Task: estimate the DFT-r2SCAN result for Cd2GeSiAs4 [I-42m, No. 121].
Answer: mass density 5.25 g/cm3, E_compound − E_competing phases 83 meV/atom, atomization energy per atom 2.86 eV per atom and Fermi-level density of states 0.08 per eV per atom

Task: estimate the DFT-r2SCAN result for the (110) surface of Zr3Sb [I-4].
Answer: WF 3.40 eV

Q: What does r2SCAN+U+rVV10 give for V6RuGaCu5O23 [P2_1, No. 4]?
A: The atomic volume is 11.2 Å³ per atom.

Q: What does r2SCAN+D4 give for LiGeSeS [P2_1/c, No. 14]?
A: The bulk elastic modulus is 26 GPa.

Task: estimate the r2SCAN+rVV10 result for CuSr2AsTe [P6_3/mmc, No. 194].
Answer: total magnetic moment per atom 0.00 μB per atom

Q: What does r2SCAN+rVV10 give for GaHf3Ge3SiTe [I-4m2, No. 119]?
A: The atomic volume is 18.9 Å³ per atom.

Task: estimate the DFT-r2SCAN result for Ga2Cs2TeSe3 [P1, No. 1].
Answer: atomic volume 37.0 Å³ per atom

Q: What does DFT-r2SCAN give for CsRuIr2As3 [P21/m]?
A: The ΔEf is -0.30 eV per atom.